First-principles data

When B on Al's site next to Li on Al's site in wurtzite AlN (P63mc) (charge 0, spin 1, about C1 symmetry, nucleus: Al with 4 N at 1.87 to 1.96 Å, 1.96 Å from the atom with the most spin) is calculated with DFT-HSE06, the ²⁷Al nuclear quadrupole coupling constant (NQCC) is 6.27 MHz, the asymmetry of the EFG tensor is 0.41, the net unpaired spin inside the atomic Voronoi polyhedron is -0.001 electrons, the s-projected spin magnetization within the atom's PAW sphere is -0.003 electrons, the PAW-sphere p spin population of the atom is -0.005 electrons and the atomic d spin population ρd (PAW sphere) is 0.003 electrons.